Ta4Bi5NaO18 [Cm] was studied in derived from HSE06, and from the study of self-trapping (r²SCAN, with the carrier's self-interaction removed), with any spin-orbit correction, where its calculated band gap, with any spin-orbit shift, less the depth of the self-trapped hole's level equals 2.37 eV.

Within derived from HSE06, and from the study of self-trapping (r²SCAN, with the carrier's self-interaction removed), with any spin-orbit correction, perovskite TiCaO3 [Pnma] is found to have a calculated band gap, with any spin-orbit shift, less the depth of the self-trapped hole's level of 2.55 eV.

Within derived from HSE06, and from the study of self-trapping (r²SCAN+rVV10, with the carrier's self-interaction removed), with any spin-orbit correction, Zn3Mg2SeS4 [I-4m2] is found to have a calculated band gap, with any spin-orbit shift, less the depth of the self-trapped hole's level of 2.69 eV.

Within derived from HSE06, and from the study of self-trapping (r²SCAN, with the carrier's self-interaction removed), with any spin-orbit correction, Mg4Sb2O9 [P-3c1] is found to have a calculated band gap, with any spin-orbit shift, less the depth of the self-trapped hole's level of 2.99 eV.

PbCa2O4 [Pbam] was studied in derived from HSE06, and from the study of self-trapping (r²SCAN+rVV10, with the carrier's self-interaction removed), with any spin-orbit correction, where its calculated band gap, with any spin-orbit shift, less the depth of the self-trapped hole's level equals 2.14 eV.

Within derived from HSE06, and from the study of self-trapping (r²SCAN, with the carrier's self-interaction removed), with any spin-orbit correction, Ba2Si3O8 [P2_1] is found to have a calculated band gap, with any spin-orbit shift, less the depth of the self-trapped hole's level of 3.65 eV.

Within derived from HSE06, and from the study of self-trapping (r²SCAN, with the carrier's self-interaction removed), with any spin-orbit correction, Ag2Al2TeS3 [C2] is found to have a calculated band gap, with any spin-orbit shift, less the depth of the self-trapped hole's level of 2.16 eV.

ZnBa2S3 [Pnma] was studied in derived from HSE06, and from the study of self-trapping (r²SCAN+rVV10, with the carrier's self-interaction removed), with any spin-orbit correction, where its calculated band gap, with any spin-orbit shift, less the depth of the self-trapped hole's level equals 2.44 eV.

BaSb2O6 [P-31m] was studied in derived from HSE06, and from the study of self-trapping (r²SCAN, with the carrier's self-interaction removed), with any spin-orbit correction, where its calculated band gap, with any spin-orbit shift, less the depth of the self-trapped hole's level equals 2.28 eV.

Ba2OSe [P4/nmm] was studied in derived from HSE06, and from the study of self-trapping (r²SCAN+rVV10, with the carrier's self-interaction removed), with any spin-orbit correction, where its calculated band gap, with any spin-orbit shift, less the depth of the self-trapped hole's level equals 2.33 eV.

Within derived from HSE06, and from the study of self-trapping (r²SCAN, with the carrier's self-interaction removed), with any spin-orbit correction, GaMg2SbN4 [Pmn2_1] is found to have a calculated band gap, with any spin-orbit shift, less the depth of the self-trapped hole's level of 2.11 eV.

RbKSiS3 [C2/m] was studied in derived from HSE06, and from the study of self-trapping (r²SCAN, with the carrier's self-interaction removed), with any spin-orbit correction, where its calculated band gap, with any spin-orbit shift, less the depth of the self-trapped hole's level equals 2.51 eV.